First-principles data

| Formula | Space group | Case | Theory | Atomic volume [Å³/atom] |
|---|---|---|---|---|
| magnesium carbide (Mg2C3) | C2/m, No. 12 | (100) biaxial strain, ε = +1.5% | PET-MAD-S 1.6 (machine-learned potential) | 11.1 |